Calculated properties

Formula; Symmetry; System; Method; Remark; Si-29 contact hyperfine constant [MHz]; A_dip(²⁹Si) (A∥ = A_iso + 2A_dip) [MHz]
4H-SiC; P63mc; Be on Si's site next to P on C's site, 4H polytype, charge 0, spin 1/2, on the hexagonal site of Si and the quasi-cubic site of C, about C1 symmetry, nucleus: Si with 4 C at 1.86 to 1.90 Å, 4.56 Å from the atom with the most spin; r2SCAN on HSE06 geometries; the isotropic part lacks core polarization; -9.54; -2.79